DFT results

CrAl4 in Im-3m
functional: PBEsol
volume: 18 Å³/atom

RhTc3Sc2 in P63/mmc
functional: r²SCAN
volume: 17 Å³/atom

AlIn5S9 in P63cm
functional: r2SCAN+rVV10
volume: 22 Å³/atom

La2CuFeO6 in R-3
functional: r2SCAN+U
volume: 12 Å³/atom